First-principles data

Q: What does DFT (PBEsol) give for a (100) film of BaAl2S4 (about 8 Å thick (on the ordered crystal's own axes), with Se for the outermost S)?
A: The calculated direct band gap is 3.230 eV.